DFT results

tetragonal HfPdAg [I4mm], +1% uniaxial strain along [110] by HSE12s → calculated band gap 0.00 eV
C4H11NO2Te [Pmn21], at 3 GPa by rVV10 → lowest Γ-point phonon frequency excluding acoustic modes (imaginary reported as negative) 53.23 1/cm
rhombohedral BaNbP2 [R-3m] by DFT-PBEsol → lowest Γ-point phonon frequency excluding acoustic modes (imaginary reported as negative) 94.12 1/cm
trigonal V3S5Se [P3m1] by rev-vdW-DF2 → ΔEf -0.99 eV atom⁻¹
tetragonal Fe2ZrGe2 [I4/mmm] by DFT-PBEsol → atomic volume 14.5 A^3/atom
orthorhombic TiZr2C2 [Immm], +3% biaxial strain in the (001) plane by HSE12 → calculated band gap 0.00 eV
Sn2Ge2SSe3 [I4/mmm], at 4 GPa by PET-OMat-S (machine-learned potential) → atomic volume 23.1 A^3/atom
trigonal SrAg2SeTe [P3m1], +3% biaxial strain in the (10-10) plane, other dimensions held by DFT-HSE06 → mean distance to the closest neighbouring atom 2.915 angstrom, shortest Te nearest-neighbour distance 2.886 angstrom, longest Te–X distance (X = first-shell neighbor) 2.898 angstrom
monoclinic VTe3 [P2_1/m] by MS-PBEl → density of electronic states g(E) within roughly 0.2 eV on either side of the Fermi level 0.494 states/eV per atom, spin polarization P close to the Fermi level 22.50 %, largest atomic spin magnetic moment 1.126 μB
NiGaGe2O6 [R3], on the lattice of NiGaPb2O6 by TM → net spin moment 0.16 μB per atom
Pb2HfO4 [I4/mmm], at 12 GPa by DFT-HSE06 → atomic volume 14.3 A^3/atom
monoclinic Sn3HfSSe7 [Cm], +0.5% uniaxial strain along [010] by DFT-HSE06 → calculated minimum direct band gap 0.999 eV
trigonal TlMgSbBr6 [P312] by DFT-PBEsol → effective mass of electrons 1.01 m0
GeTl2S4 [C2/m] by DFT-r2SCAN → ΔEf -0.13 eV atom⁻¹
CsLiO8BrCl [R3m] by DFT-HSE06 → atomic volume 16.6 A^3/atom
Sr2RhMnN [P4/mmm] by MS0 → density of electronic states g(E) within roughly 0.2 eV on either side of the Fermi level 0.560 states/eV per atom, spin polarization P close to the Fermi level -21.21 %, largest atomic spin magnetic moment 4.355 μB